First-principles data

Task: estimate the HSEsol+SOC result for BaAuZn2Si (barium gold zinc silicide) (I4mm, No. 107).
Answer: volume 20.9 Å³/atom

Task: estimate the DFT (r2SCAN) result for SrCuGe (strontium copper germanide) (P63/mmc, No. 194) (under biaxial strain of -0.8% in the (11-20) plane).
Answer: lowest optical phonon at the zone centre (negative if imaginary) 70.33 cm⁻¹

Q: What does DFT (LDA) give for cubic distrontium silicide (Fm-3m, No. 225) (under biaxial strain of +1.6% in the (001) plane)?
A: The calculated smallest direct gap is 0.275 eV.

Task: estimate the DFT (LDA) result for GaFeN8 (P-1).
Answer: density of states within about 0.4 eV of the Fermi level 0.245 states/eV per atom